First-principles data

MACE-MPA-0 (machine-learned potential) predicts that chlorine-site tellurium (Te_Cl) (site 1 of 2) in Cl6 K1 Na2 Y1 (R3) (1 out of 18) has a substitution energy of 2.82 eV.
HSE gives Co4 Fe1 Pt5 (Pmmm) (remark: doubtful: it includes the strain energy of another functional's geometry) an energy of formation of -0.48 eV/atom.
r2SCAN+rVV10 predicts that a sheet of 4H-PbI2 (P63mc) (3 layers) has an electron affinity of 3.80 eV.
HSEsol gives the (10-10) surface of D019 Ti3Sn (P63/mmc) (10.1 Å film) a work function of 4.47 eV.